Computed values

barite-type lead sulfate was studied in r2SCAN+D3, where its theoretical least direct gap equals 4.99 eV.
mixed-valence perovskite AuCsCl3 (r2SCAN+rVV10 optimized structure) was studied in mTASK, where its theoretical least direct gap equals 0.73 eV.